homoepitaxial Cu adatom at a close-packed step of Cu(100), Ge solute atoms sitting in every other site of the step edge by transition-state theory on RPBE with r2SCAN+rVV10's prefactor (remark: the same calculation in r2SCAN+rVV10 missed its lab check on barriers; the added element's arrangement is assumed) -> rate per path of descending the step by a hop (25 °C) 960 s⁻¹, rate per path of descending the step by a hop (100 °C) 83000 s⁻¹, rate per path of descending the step by a hop (250 °C) 1.3e+07 s⁻¹, rate per path of descending the step by a hop (400 °C) 2.2e+08 s⁻¹
single Ir adatom at an Ni-substituted A-type step of Ir(111), with every second edge atom replaced by Ni by transition-state theory on PBEsol (remark: the same calculation in r2SCAN+rVV10 missed its lab check on barriers; the adatom is metastable, as it's lower once it enters or rearranges the surface; the added element's arrangement is assumed) -> rate per path of descending the step by a hop (25 °C) 0.0025 s⁻¹, rate per path of descending the step by a hop (100 °C) 2.4 s⁻¹, rate per path of descending the step by a hop (250 °C) 5900 s⁻¹, rate per path of descending the step by a hop (400 °C) 460000 s⁻¹
one adsorbed Rh atom at a B-type step (triangular microfacet) of Rh(111) with an alternating Rh–Ti step edge by transition-state theory on PBEsol (remark: the same calculation in r2SCAN+rVV10 missed its lab check on barriers; the adatom is metastable, as it's lower once it enters or rearranges the surface; the added element's arrangement is assumed) -> rate per path of descending the step by a hop (25 °C) 0.084 s⁻¹, rate per path of descending the step by a hop (100 °C) 42 s⁻¹, rate per path of descending the step by a hop (250 °C) 50000 s⁻¹, rate per path of descending the step by a hop (400 °C) 2.5e+06 s⁻¹
W monomer at an A step (square microfacet) on Ru(0001) by transition-state theory on r2SCAN+rVV10 with PBEsol's prefactor (remark: this method missed its lab check on barriers; the adatom is metastable, as it's lower once it enters or rearranges the surface; the slab's magnetism may be an artefact) -> rate per path of descending the step by a hop (25 °C) 2.1e-10 s⁻¹, rate per path of descending the step by a hop (100 °C) 5.7e-06 s⁻¹, rate per path of descending the step by a hop (250 °C) 0.65 s⁻¹, rate per path of descending the step by a hop (400 °C) 420 s⁻¹
Cu/Mo(110), single adatom at a close-packed step by transition-state theory on RPBE with r2SCAN+rVV10's prefactor (remark: the same calculation in r2SCAN+rVV10 missed its lab check on barriers) -> rate per path of descending the step by a hop (25 °C) 160000 s⁻¹, rate per path of descending the step by a hop (100 °C) 3.8e+06 s⁻¹, rate per path of descending the step by a hop (250 °C) 1.5e+08 s⁻¹, rate per path of descending the step by a hop (400 °C) 1.1e+09 s⁻¹